Simulation summary

| Formula | Symmetry | Case | experimental value | Method | Remark | Result |
|---|---|---|---|---|---|---|
| Y2Ru3CoSi4 | P-4m2 | neutral Co-on-Ru antisite (site 3 of 3), 30-atom cell, from the pure elements | - | r²SCAN+rVV10 | - | formation energy E_f 0.3 eV |
| monoclinic Ga6Al2NP7 | Pm | neutral gallium monovacancy (VGa) (site 6 of 6), 32-atom cell, from the pure elements | - | PBEsol | - | formation energy E_f 4.4 eV |
| C54 TiGe2 | - | - | - | PET-MAD-S 1.6 (machine-learned potential) | - | E_f -0.4 eV per atom |
| In4GaP4As | Imm2 | - | - | TASK | - | m_e* 0.11 mₑ |
| orthorhombic Rb2PdF3Br | Amm2 | - | - | vdW-DF3-opt1 | doubtful | m_e* 1.44 mₑ |
| (010)-oriented monoclinic Al5P3As2 surface | Cm | 7.8 Å film | - | HISS | - | EA 4.1 eV |
| LaTi2AlO6 | Pmc21 | neutral O vacancy (site 1 of 4), 40-atom cell, from the pure elements | - | BEEF-vdW | doubtful: it includes the strain energy of another functional's geometry | formation energy E_f 5.4 eV |
| AgAl5 | P-3m1 | (10-10) surface, 7.4 Å film | - | LDA | - | work function 4.4 eV |
| orthorhombic TaWV2S8 | Pmm2 | neutral tantalum antisite on the vanadium site (Ta_V) (site 2 of 2), 24-atom cell | - | MVS | - | N(E) within ~0.4 eV of E_F 0.308 states/eV per atom; spin polarization P close to the Fermi level -22.67 %; M_tot per cell 4.796 μ_B; max. atomic spin moment m_s 1.271 μ_B |
| monoclinic Ba5Se2S2Te | Cm | - | - | HSE06 | - | E_f -2.2 eV per atom |
| orthorhombic ScZnCrO4 | Imma | - | - | PBEsol+SOC | - | max. atomic spin moment m_s 2.688 μ_B; max. abs. orbital moment on a single atom 0.034 μ_B |
| (010)-oriented monoclinic Co4PdNi3 surface | C2/m | 5.0 Å film | - | PBEsol | - | work function 4.5 eV |
| rhombohedral BaSr2Cu | R3m | - | - | r²SCAN+SOC | - | N(E) within ~0.4 eV of E_F 1.005 states/eV per atom |
| Y6Ru5Ag | - | (001)-oriented slab, about 7 Å thick ({110} on the underlying cubic axes), with Fe for the outermost Ru | - | HISS | - | work function 3.5 eV |
| orthorhombic VCu5Al2 | Pmmm | neutral vanadium monovacancy (v_V), 32-atom cell | - | PBEsol | doubtful | N(E) within ~0.4 eV of E_F 0.438 states/eV per atom; spin polarization P close to the Fermi level -5.40 %; M_tot per cell 0.789 μ_B; max. atomic spin moment m_s 1.510 μ_B |
| monoclinic CaNi4Au8 | C2/m | gallium substitutional on gold (GaAu) (14-fold site), 1 in 16 | - | r²SCAN+SOC | doubtful: it includes the strain energy of another functional's geometry | energy of substitution -0.3 eV |
| (110)-oriented orthorhombic TiSnS4 surface | Imma | 7.5 Å film | - | r2SCAN | - | EA 5.5 eV |
| YCuPb | - | (10-10)-oriented slab, about 8 Å thick, with Au for the outermost Cu | - | MS0 | - | work function 4.7 eV |
| trigonal Ni5Cu7 | P3m1 | palladium substitutional on copper (PdCu) (site 1 of 7), 14.3% Pd | - | PBEsol | doubtful | spin polarization P close to the Fermi level -42.71 %; M_tot per cell 2.591 μ_B |
| tetragonal Rh3NiAl4 | P4/mmm | iridium substitutional on rhodium (IrRh) (14-fold site), 1 in 12 | - | vdW-DF-C09 | doubtful: it includes the strain energy of another functional's geometry | energy of substitution 0.2 eV |
| Pb3O4 | Pbam | - | Pb3O4 (red lead, P42/mbc): band gap = 2.25 eV | HSE06 | - | calculated maximum gap around the Fermi energy 2.041 eV; calculated energy of the lowest unoccupied state relative to the highest occupied state 2.041 eV |
| monoclinic MnCoP6 | C2/m | neutral phosphorus antisite on the cobalt site (PCo), 32-atom cell | - | HSE06 | - | N(E) within ~0.4 eV of E_F 0.048 states/eV per atom; spin polarization P close to the Fermi level -75.64 %; M_tot per cell 5.992 μ_B; max. atomic spin moment m_s 2.224 μ_B |
| MgZr | - | (001)-oriented slab, about 10 Å thick ({100} on the underlying cubic axes), with Ag for the outermost Mg | - | PBEsol | doubtful | N(E) within ~0.2 eV of E_F 0.443 states/eV per atom |
| (001)-oriented monoclinic Ni3GeSi2 surface | P21/m | 7.9 Å film | - | r2SCAN | - | calculated band gap 0.0 eV |
| Cs2AuCuTeSe | P1 | - | - | PBEsol | doubtful: it relaxed to a cell whose proportions differ from the given one's by over 8% | arithmetic mean of the Voigt and Reuss shear moduli 5.33 GPa; E_VRH 14.23 GPa; polycrystalline Poisson's ratio ν (Hill average) 0.334; longitudinal sound velocity v_l (polycrystalline) 2.038 km/s; isotropic aggregate V_S 1.018 km/s; Debye characteristic temperature from elastic data 99.91 K |
| Hf4ZnGa | P4/mcc | - | - | PET-OMat-S (machine-learned potential) | - | B_0 109 GPa |
| AlGaPbBr6 | R3 | - | - | r²SCAN+D3(BJ) | - | crystallographic density D_x 4.318 g/cc; mean nearest-neighbor separation 2.449 angstrom; lattice constant a 6.847 angstrom; c lattice constant 22.26 angstrom; average bond length from Ga to its 4 closest atoms 2.441 angstrom; average bond length from Al to its 4 closest atoms 2.352 angstrom |
| Ti2TaNbC4 | P4mm | (110) surface, 4.4 Å film | - | PBEsol | - | work function 3.6 eV |
| hexagonal WTe2 | P-6m2 | two-dimensional structure, 3 layers | - | HISS | - | m_e* 0.26 mₑ |
| rhombohedral HfSeH2 | R-3m | neutral hafnium monovacancy (VHf), 32-atom cell, from the pure elements | - | HSE06+D3(BJ) | doubtful: it includes the strain energy of another functional's geometry | formation energy E_f 7.0 eV |
| (100)-oriented orthorhombic Sr3Ga4 surface | Immm | 4.3 Å film | - | r2SCAN | - | work function 2.5 eV |
| monoclinic Pd8CuIn2 | C2/m | - | - | r2SCAN | - | calculated band gap 0.0 eV |